Calculated properties

r2SCAN+U+rVV10 predicts that CsFe₄K₃O₁₆Si₄ in P2₁, no. 4 has a largest longitudinal piezoelectric stress coefficient of 1.97 C/m².
r2SCAN with the gap of HSE06, with independent particles gives Al₂ORb₂S₆Y₂ in P-31m, no. 162 a film's extinction coefficient k at 193 nm of 0.98 and a film's refractive index n at 193 nm of 2.42.
r2SCAN+U gives FeO₈Pt₂Sb in Immm, no. 71 a density of 8.75 g/cm³ and an energy above competing phases of 9 meV/atom.
DFT (r2SCAN) predicts that Sr2LaNbN4 in P-421c has a net moment of 0.00 μB/atom.